{"formula": "M'-LuTaO4", "sg": "P2/c", "xc": "G0W0 from r²SCAN, with spin-orbit coupling where it matters, averaged at 300 K, over all directions", "mean G₀W₀ electron effective mass [m0]": 2.27}
{"formula": "In2GeTe", "sg": "#122", "xc": "G0W0 from r²SCAN, with spin-orbit coupling where it matters, averaged at 300 K, over all directions", "mean G₀W₀ electron effective mass [m0]": 0.03}
{"formula": "B1 PbS", "xc": "G0W0 from r²SCAN, with spin-orbit coupling where it matters, averaged at 300 K, over all directions", "mean G₀W₀ electron effective mass [m0]": 0.115}
{"formula": "AgInS2", "sg": "Pna21", "xc": "G0W0 from r²SCAN, with spin-orbit coupling where it matters, averaged at 300 K, over all directions", "mean G₀W₀ electron effective mass [m0]": 0.166}